Computed values

RPBE on r²SCAN+rVV10 geometries predicts that one Zr atom on a free-standing 1H-WS₂ monolayer with an S tetravacancy, two adjacent sites vacant in both the top and bottom faces (remark: not checked against measurements; a trap on the path costs more to leave; leaving the opening costs more) has a barrier to pass through the sheet from where it lands of 3.71 eV. rev-vdW-DF2 on r²SCAN+rVV10 geometries gives one Re atom on free-standing monolayer 1H-MoSe2 with two Se vacancies, one in each face and as close as they can be (remark: not checked against measurements; leaving the opening costs more) a barrier to pass through the sheet from where it lands of 1.20 eV and a barrier to pass through the sheet from its deepest site of 1.25 eV. r²SCAN+rVV10 gives one W atom on free-standing single-layer trigonal-prismatic (1H) MoS₂ with one top-face S vacancy, at 6% biaxial tensile strain (remark: not checked against measurements; assumes that the spin changes freely) a barrier to pass through the sheet from where it lands (from above) of 1.09 eV and a barrier to pass through the sheet from where it lands (from below) of 1.09 eV. RPBE on r²SCAN+rVV10 geometries predicts that one Cd atom on free-standing monolayer 1T-SnS2 with one S vacancy in the upper face (remark: not checked against measurements; may not be converged; a trap on the path costs more to leave; from below, a trap on the path costs more to leave) has a barrier to pass through the sheet from where it lands (from above) of 0.69 eV and a barrier to pass through the sheet from where it lands (from below) of 0.56 eV. RPBE on r²SCAN+rVV10 geometries predicts that one molybdenum atom on an unsupported 1H-phase MoTe₂ monolayer with one tellurium vacancy on the upper side (remark: not checked against measurements; assumes that the spin changes freely; leaving the opening costs more) has a barrier to pass through the sheet from where it lands (from above) of 2.43 eV and a barrier to pass through the sheet from where it lands (from below) of 2.43 eV. RPBE on r²SCAN+rVV10 geometries gives one Pb atom on free-standing monolayer 1H-WSe2 with a vacancy of one W and three of its Se neighbours (cut from the upper face) (remark: not checked against measurements; leaving the opening costs more) a barrier to pass through the sheet from where it lands (from above) of 1.18 eV, a barrier to pass through the sheet from where it lands (from below) of 1.19 eV and a barrier to pass through the sheet from its deepest site of 1.22 eV. rev-vdW-DF2 on r²SCAN+rVV10 geometries gives single Pb atom on freestanding 1T-PtS₂ monolayer with one S vacancy in the top S layer (remark: not checked against measurements; may not be converged; assumes that the spin changes freely) a barrier to pass through the sheet from where it lands (from above) of 2.63 eV and a barrier to pass through the sheet from where it lands (from below) of 2.12 eV. r²SCAN+rVV10 gives single O atom on free-standing 1L h-BN with a one-ring hexavacancy (remark: r2SCAN+rVV10 missed the one such barrier measured; the atom falls into the opening, which then holds it; leaving the opening costs more) a barrier to pass through the sheet from where it lands of 0.00 eV. rev-vdW-DF2 on r²SCAN+rVV10 geometries gives single Cd atom on free-standing monolayer 1H-MoSe₂ with a V_MoSe3 vacancy complex (one Mo and three neighbouring Se, cut from the upper face) (remark: not checked against measurements; leaving the opening costs more) a barrier to pass through the sheet from where it lands (from above) of 0.37 eV and a barrier to pass through the sheet from where it lands (from below) of 0.24 eV. RPBE on r²SCAN+rVV10 geometries gives single Sc atom on unsupported 1H-phase WS₂ monolayer with one substitutional O at an upper-face S site (remark: not checked against measurements) a barrier to pass through the sheet from where it lands (from above) of 4.65 eV and a barrier to pass through the sheet from where it lands (from below) of 3.56 eV. rev-vdW-DF2 on r²SCAN+rVV10 geometries gives one niobium atom on an unsupported 1H-phase MoSe₂ monolayer with one selenium vacancy on the upper side (remark: not checked against measurements; from below, a trap on the path costs more to leave; the highest hop lies on one face, not in the crossing; assumes that the spin changes freely) a barrier to pass through the sheet from where it lands (from above) of 3.90 eV and a barrier to pass through the sheet from where it lands (from below) of 0.57 eV. r²SCAN+rVV10 predicts that one Se atom on free-standing graphene with a six-atom hole (one ring) whose 6 rim atoms are replaced by O (remark: r2SCAN+rVV10 missed the one such barrier measured; the atom probably desorbs more easily than it passes; assumes that the spin changes freely) has a barrier to pass through the sheet from where it lands of 1.34 eV. HSE06-D3(BJ) on r²SCAN+rVV10 geometries predicts that a single Cl atom interacting with a perfect free-standing graphene monolayer (remark: r2SCAN+rVV10 missed the one such barrier measured; bonds of the sheet break open; the atom probably desorbs more easily than it passes; partly strain, at r2SCAN+rVV10's lattice constant) has a barrier to pass through the sheet from where it lands of 14.04 eV. RPBE on r²SCAN+rVV10 geometries gives Zr single atom on freestanding 1H-MoS₂ (monolayer) with a 21.8° tilt grain boundary of 5-7 dislocation cores and Mo-Mo bonds (remark: not checked against measurements; assumes that the spin changes freely; leaving the opening costs more) a barrier to pass through the sheet from where it lands of 2.19 eV. rev-vdW-DF2 on r²SCAN+rVV10 geometries gives one Ca atom on free-standing monolayer 1H-WSe2 with a vacancy of one W and three of its Se neighbours (cut from the upper face) (remark: not checked against measurements; leaving the opening costs more) a barrier to pass through the sheet from where it lands (from above) of 0.89 eV, a barrier to pass through the sheet from where it lands (from below) of 0.49 eV and a barrier to pass through the sheet from its deepest site of 0.99 eV. HSE06-D3(BJ) on r²SCAN+rVV10 geometries predicts that one N atom on free-standing graphene with a Stone-Wales defect (remark: r2SCAN+rVV10 missed the one such barrier measured; bonds of the sheet break open; a trap on the path costs more to leave; only between two bound sites, not for getting free; leaving the opening costs more; partly strain, at r2SCAN+rVV10's lattice constant) has a barrier to pass through the sheet from where it lands of 1.38 eV. RPBE on r²SCAN+rVV10 geometries predicts that Re adatom on freestanding 1T-PtSe₂ (monolayer) with an isolated Pt vacancy (remark: not checked against measurements; the top is a crossing of two electronic states; a trap on the path costs more to leave; from below, a trap on the path costs more to leave; this method shows no barrier at that structure) has a barrier to pass through the sheet from where it lands (from above) of -0.01 eV. r²SCAN+rVV10 predicts that 1T-TiS₂ monolayer, free-standing, with adjacent upper-face and lower-face S vacancies at minimum separation and one Nb atom (remark: not checked against measurements; the empty opening is metastable; a trap on the path costs more to leave; assumes that the spin changes freely) has a barrier to pass through the sheet from where it lands of 0.63 eV. rev-vdW-DF2 on r²SCAN+rVV10 geometries gives one F atom on free-standing monolayer 1H-MoS2 with two S vacancies, one in each face and as close as they can be (remark: r2SCAN+rVV10 missed the one such barrier measured; bonds of the sheet break open; only between two bound sites, not for getting free; leaving the opening costs more; partly strain, at r2SCAN+rVV10's lattice constant) a barrier to pass through the sheet from where it lands of 2.39 eV. r²SCAN+rVV10 predicts that single Cs atom on free-standing monolayer 1H-MoSe₂ with a V_MoSe6 vacancy complex (one Mo and its six Se neighbours missing) (remark: not checked against measurements; the empty opening is metastable; leaving the opening costs more) has a barrier to pass through the sheet from where it lands of 1.30 eV. rev-vdW-DF2 on r²SCAN+rVV10 geometries predicts that lone scandium adatom on suspended monolayer graphene with a subnanometre one-ring pore (six C atoms removed) whose 6 edge atoms are each capped by one fluorine atom (remark: not checked against measurements; a trap on the path costs more to leave; leaving the opening costs more) has a barrier to pass through the sheet from where it lands of 0.24 eV. RPBE on rev-vdW-DF2 geometries predicts that single Cd atom on unsupported 1H-phase TaS₂ monolayer with one substitutional O at an upper-face S site (remark: not checked against measurements) has a barrier to pass through the sheet from where it lands (from above) of 3.81 eV and a barrier to pass through the sheet from where it lands (from below) of 3.90 eV. RPBE-D3(0) on r²SCAN+rVV10 geometries predicts that one Br atom on free-standing graphene with a four-atom hole (one C and its three neighbours) (remark: r2SCAN+rVV10 missed the one such barrier measured; bonds of the sheet break open; partly strain, at r2SCAN+rVV10's lattice constant) has a barrier to pass through the sheet from where it lands of 1.81 eV, an energy relative to the free atom (at the transition state for passing through) of 0.66 eV, an energy relative to ½ Br2 (at the transition state for passing through) of 1.78 eV and an energy relative to an adatom on the pristine sheet (at the transition state for passing through) of 1.46 eV. HSE06-D3(BJ) on r²SCAN+rVV10 geometries gives one Si atom on free-standing monolayer h-BN with a single B vacancy (remark: r2SCAN+rVV10 missed the one such barrier measured; only between two bound sites, not for getting free; leaving the opening costs more; partly strain, at r2SCAN+rVV10's lattice constant) a barrier to pass through the sheet from where it lands of 2.33 eV.